Calculated properties

InGaPAs (space group Pmm2), +1% biaxial strain in the (100) plane, other dimensions held by PET-MAD-S 1.6+D3(BJ) (machine-learned potential) (remark: without LO-TO splitting) → highest Γ-point phonon frequency 317 cm-1
hexagonal cadmium telluride (space group P63mc, hexagonal), uniaxial strain ε = -0.5% along [1-100] by LDA → electron effective mass m* 0.06 m₀; vs measured: unstrained CdTe (F-43m): electron mass = 0.11 m_e (density-of-states)